Computed values

- a-In–Ga–Zn–O with cation ratio In:Ga:Zn = 4:2:3, O atom (bonded to 2 In and 2 Zn at 1.96 to 2.22 Å), undefected host, quenched structure no. 2: r²SCAN with semicore states (remark: such values missed their lab check; a learned potential made the glass) quadrupole coupling C_Q of ¹⁷O -1.46 MHz
- SiGe:In (F-43m, [In] = 1.5×10²¹ cm⁻³, 6.25% of the Ge sublattice), ordered alloy phase, periodic dopants in the neutral charge state, undoped r2SCAN lattice vectors, spin-orbit effects omitted: r²SCAN (remark: the same calculation in HSE06 missed its lab check) calculated change in the band gap (undoped host with as many holes in jellium) 0.032 eV, optical effective mass (undoped host with as many holes in jellium) 0.349 m_e, unscreened plasma energy (undoped host with as many holes in jellium) 2.41 eV
- gaseous Ru(OMe)2⁻, quartet, anion of: dimethoxoruthenium: ωB97X-D3(BJ) Ru-O distance (center to ligand) 1.963 Å, O-Ru-O angle 180 degrees
- Zr(OH)3–OZr(OH)3 + H2O (aqueous Zr–O cleavage, ZrO2 cluster model), +3 explicit H2O, pure H2O, hydrolysis: ωB97M-V/C-PCM//B3LYP-D4 (remark: this method missed its lab check; includes the metal's uptake of water; the metal may hold too few waters; forms with a further bridge, which can be much lower, were left out) Gibbs energy of the reactant complex relative to the separated reactants (25 °C) -101.5 kJ/mol, Gibbs energy of the transition state relative to the separated reactants (Zr-O breaks, 25 °C) -33.9 kJ/mol, Gibbs energy of the product complex relative to the separated reactants (25 °C) -34.0 kJ/mol
- Ru(0001), with a quarter layer of O in hcp hollows (2×2), C atom (bonded to 2 H, C and Ga; one of 3 alike) of intact adsorbed GaEt3, coverage 0.99 per nm²: PBEsol ΔSCF on r²SCAN+rVV10 geometries (remark: its lab check passed, but had no case like this; at best metastable, as a reacted form is lower) core-level C 1s binding energy (from the Fermi level, calibrated to one measured line) 283.27 eV
- V_O in a-Ga2O3, simulation cell of 180 atoms, sample ID 8: r²SCAN + transition-state theory (remark: a learned potential made the glass; not checked against measurements) activation energy of the defect's diffusivity (charge +2, 100 to 400 °C) 1.29 eV, log10 of the diffusivity's Arrhenius prefactor in cm²/s (charge +2, 100 to 400 °C) -2.5
- a-Si3N4 surface bearing 4.3 NH2 groups and 4.3 NH groups per nm², reaction N-H* + Hf(NMe2)4 → N-Hf(NMe2)3* + HNMe2 (Hf(NMe2)4 = tetrakis(dimethylamido)hafnium) at a full inhibitor layer of acetic acid (bound by AcOH + NH2* → C2H3O2* + NH3; 4.3 per nm²), lateral cell area 1.16 nm², under 10 Pa of gas: transition-state theory on HSE06-D3(BJ)//r²SCAN+rVV10 (remark: not checked against measurements; its edge-sharing tetrahedra may be unusually reactive; one patch of a glass that a learned potential made; the slab has a lower form; with estimated vibrations) Arrhenius activation energy of the reaction from the adsorbed state (250 °C) 1.47 eV, log10 of the rate constant of the reaction from the adsorbed state in s⁻¹ (250 °C) -5.0, log10 of the reverse rate constant in s⁻¹ (250 °C) 9.5, log10 of the reaction probability per collision (250 °C) -17.3
- interfacial Zn in the Cu(111)/Si3N4(0001) coincidence interface (beta polymorph of Si3N4), site of lowest segregation energy, one solute atom per 0.50 nm², near-coincidence match of 9:1 surface cells, in-plane rotation 0°, misfit accommodated by straining Si3N4 -0.3% and -0.3%: r²SCAN (remark: an idealized interface, with no sites tried inside the Si3N4) shortest Zn-Cu distance from the solute 2.50 Å, Bader charge of the Zn solute 0.24 e, Voronoi volume of the Zn solute 13.4 Å³
- hydroxylated (0001) surface of wurtzite ZnO with 5.6 bridging OH groups per nm², RuO4 adsorbed, 1.08 nm² surface unit cell: r²SCAN+rVV10 (remark: not checked against measurements; includes a rearrangement of the surface; the polar slab has an unscreened field) molecular adsorption energy (negative if bound) -1.18 eV
- gas-phase reaction TaCl4(NHiPr) → TaCl4(NH2) + propene: transition-state theory on PBE0-D3(BJ) (remark: not checked against measurements) log10 of the high-pressure rate constant in s⁻¹ (200 °C) -12.5, log10 of the high-pressure rate constant in s⁻¹ (300 °C) -7.8, log10 of the high-pressure rate constant in s⁻¹ (400 °C) -4.5
- InGaZnO4 (amorphous), O atom (bonded to 2 In and 1 Ga at 1.91 to 2.10 Å), undefected host, quenched structure no. 1: LAK on r²SCAN geometries (remark: such values missed their lab check; a learned potential made the glass) quadrupole coupling C_Q of ¹⁷O 4.54 MHz
- reactant complex of the gas-phase oxidative addition Rh(C2H4)Cp + HI → RhH(C2H4)CpI, S = 0: ωB97X-D3(BJ) I-H distance (bond that the reaction breaks) 1.62 Å, I-H Mayer bond order (bond that the reaction breaks) 0.94, Rh-I distance (bond that the reaction forms) 2.58 Å, Rh-I Mayer bond order (bond that the reaction forms) 0.58, Rh-H distance (bond that the reaction forms) 3.39 Å, Rh-H Mayer bond order (bond that the reaction forms) 0.00
- gas-phase reaction AlCl2(NEtMe) → AlCl2 + NEtMe: ωB97M(2)//PBE0-D3(BJ) (remark: not checked against measurements) bond dissociation enthalpy at 298 K 392.1 kJ/mol
- a 5-layer stack of WSe2 in AbA BaB AcA CbC BcB stacking, sites lettered from the bottom, anions in capitals: rev-vdW-DF2 (remark: not checked against measurements) spacing between the facing atomic planes of layers 1 and 2 (from the bottom) 3.178 Å, spacing between the facing atomic planes of layers 2 and 3 (from the bottom) 3.187 Å, spacing between the facing atomic planes of layers 3 and 4 (from the bottom) 3.185 Å, spacing between the facing atomic planes of layers 4 and 5 (from the bottom) 3.177 Å
- gas-phase reaction AlMe2(OH) → AlMe2 + OH: a collision-limit estimate on CCSD(T)//PBE0-D3(BJ) (remark: not checked against measurements) log10 of an upper bound on the high-pressure rate constant in s⁻¹ (200 °C) -43.0, log10 of an upper bound on the high-pressure rate constant in s⁻¹ (300 °C) -32.5, log10 of an upper bound on the high-pressure rate constant in s⁻¹ (400 °C) -25.1
- one Cr atom on free-standing monolayer 1H-MoTe2 with one Mo vacancy: HSE06+rVV10 on r²SCAN+rVV10 geometries (remark: not checked against measurements; leaving the opening costs more) barrier to pass through the sheet from its deepest site 4.17 eV
- pair of neutral Ni and As atoms in vacuum, sign convention: + for a positive As end, state: lowest found: scalar-relativistic r²SCAN dipole moment (0.25 Å apart) -1.14 D, dipole moment (0.3 Å apart) 0.45 D, dipole moment (0.35 Å apart) 0.02 D, dipole moment (0.4 Å apart) 0.09 D, dipole moment (0.45 Å apart) 2.37 D, dipole moment (0.5 Å apart) 3.22 D
- gas-phase dissociative electron attachment e⁻ + EtOH → OEt⁻ + H, parent molecule: ethanol: r²SCAN-D4//ωB97X-D3(BJ) (remark: not checked against measurements) thermochemical threshold energy at 0 K 2.62 eV
- slab model of the orthorhombic Pca21 Hf0.5Zr0.5O2 (011) surface (free-standing, 8 cation layers), polar axis c, Hf and Zr in alternate planes, with 1 × (O replaced by N on the positive face and H⁺ added on the negative face) per 37 Å² cell: r²SCAN on r²SCAN+rVV10 geometries (remark: not checked against measurements; rough, as the bare film leaves this phase) energy change from the bare film (per pair of charges put on the faces, taking up NH3 and giving off H2O, negative if favorable) 2.279 eV
- MgO:Be (rock salt, 1 Be_Mg in 16 f.u.), SG R3m, σij = 0: r²SCAN+rVV10 (remark: not checked against measurements) share of O in the valence band edge 0.98, share of O in the conduction band edge 0.50, share of Mg in the conduction band edge 0.43, share of Be in the conduction band edge 0.07
- HfCp2Cl2 adsorbed on dried amorphous SiO2, with strained, exposed Si and 1.4 free OH per nm², molecular adsorption, coverage 0.69 nm⁻²: r²SCAN+rVV10 (remark: one small patch, and a learned potential made the glass; the surface is metastable, as it has a lower form) net Bader charge on the adsorbate 0.03 e, vacuum level shift on adsorption -1.49 eV
- polar Pca2₁ phase of Hf0.5Zr0.5O2 with 6.25 cat.% Gd and compensating vacancies on 1.56% of O sites, coherent with the (001) plane of the polar phase at +3% biaxial strain, in its own most stable orientation, one SQS supercell (Hf15Zr15Gd2O63): LDA (remark: not checked against measurements) energy relative to the polar Pca21 film -23.1 meV per formula unit
- gas-phase ion-pair formation e⁻ + InCl3(NMe3) → InCl2(NMe3)⁺ + Cl⁻ + e⁻: PBE0-D3(BJ)//ωB97X-D3(BJ) (remark: not checked against measurements) thermochemical threshold energy at 0 K 7.20 eV
- NH2/NH3-terminated AlN(0001) (3:1, one ligand on every top Al) after HF adsorption at 1.0 nm⁻², surface unit cell of 1.00 nm²: r²SCAN+rVV10 (remark: the polar slab has an unscreened field) mean Bader charge (added F bonded to 1 Al) -0.91 e, mean F-Al bond length (added F bonded to 1 Al) 1.712 Å
- B1 scandium monosulphide, DFT-r2SCAN optimised crystal structure: r²SCAN mean Fermi velocity 7.91 ×10⁵ m/s
- otherwise clean Si(001)-(2×1) surface, reaction SiH2Cl* → SiHCl* + H* (decomposition of an adsorbed fragment; the group's H moves to a surface Si atom that is bonded to its site, and its Si atom bonds to a surface Si atom that is bonded to its site) at neighbouring atoms of two dimers in one row (Si-SiH2Cl and Si-Cl), surface cell area 2.36 nm²: r²SCAN+rVV10 (remark: not checked against measurements; a bare dimer is flat rather than buckled in some state; a structure isn't fully relaxed; its electronic state is in doubt) reaction energy (to the product, at the best site found) -1.03 eV
- amorphous In-Ga-Zn oxide (In:Ga:Zn = 3:2:1), O atom (bonded to 2 In and 1 Ga; 3.07 Å from the defect) at an O vacancy holding one H (charge +1; as H on metal; the missing O was bonded to 2 In, 1 Ga and 1 Zn; nearest metals Ga at 1.9 Å, Zn at 2.5 Å, In at 2.7 Å, In at 3.1 Å and In at 3.6 Å): r²SCAN (remark: not checked against measurements; a learned potential made the glass; without the cell's charged background, about 0.2 eV higher per unit of positive charge; with the core hole its sign may differ) initial-state O 1s binding-energy shift (relative to its element's mean in the defect-free film) 0.32 eV, initial-state O 1s binding-energy shift (relative to the same atom without the defect) 0.18 eV
- AgLuSn [P63mc], DFT-r2SCAN optimised crystal structure: PBEsol + Boltzmann transport with a constant mean free path (remark: not checked against measurements) transverse orbital magnetoresistance Δρ/ρ (averaged over three axes, with field times mean free path at 100 T nm) 0.86 %, transverse orbital magnetoresistance Δρ/ρ (averaged over three axes, with field times mean free path at 1000 T nm) 58 %, longitudinal orbital magnetoresistance Δρ/ρ (averaged over three axes, with field times mean free path at 100 T nm) 0.12 %, longitudinal orbital magnetoresistance Δρ/ρ (averaged over three axes, with field times mean free path at 1000 T nm) 4.6 %
- free-standing (001) slab of monoclinic (P21/c) HfO2 with 4 cation layers, in-plane lattice constants optimized, areas taken before relaxation, unpassivated: r²SCAN+rVV10 (remark: not checked against measurements; the film left that phase as it relaxed, and what it became depends on the search) mean bond length of O bound to 2 cations (at the surface) 1.97 Å, mean Bader charge of O bound to 2 cations (at the surface) -1.23 e, mean bond length of O bound to 4 cations (at the surface) 2.21 Å, mean Bader charge of O bound to 4 cations (at the surface) -1.36 e
- tetragonal (P42/nmc) HfO2 with Al on 6.25% of the cation sites and compensating vacancies on 1.56% of the O sites, clamped to the polar phase's (111) plane at +2% biaxial strain, in its own lowest orientation, one quasi-random Hf30Al2O63 cell: r²SCAN+rVV10 (remark: this method missed its lab check; the tetragonal cell is distorted, and is tetragonal only on average) mean static permittivity (at fixed strain) 38.4, static permittivity normal to the film (at fixed strain, with its fourfold axis at about 55° to the film's normal) 32.1, lowest principal static permittivity (at fixed strain) 21.2, middle principal static permittivity (at fixed strain) 36.9, highest principal static permittivity (at fixed strain) 57.0
- trifluoroacetylacetone (enol) adsorbed on Si0.5Ge0.5(100)-(2×1), with one H on each dimer atom, coverage 0.82 per nm², reacted: C5H6O2F3 (with H from the surface, on Si): RPBE-D3//r²SCAN+rVV10 (remark: not checked against measurements; one random arrangement of the alloy; other products may be lower) reactive adsorption energy from the gas (negative if exothermic) -0.94 eV
- c-boron nitride, C incorporated on the N sublattice (C_N), charge 0, spin 1/2, about C3v symmetry, nucleus: B with 4 N at 1.56 to 1.58 Å, 4.03 Å from the atom with the most spin, mean of 3 alike: HSE06 quadrupole coupling eQVzz/h of ¹¹B 0.28 MHz, field-gradient asymmetry η 0.23, net spin on the atom (in its Voronoi cell) 0.011 electrons, net s spin on the atom (in its PAW sphere) 0.001 electrons, net p spin on the atom (in its PAW sphere) 0.009 electrons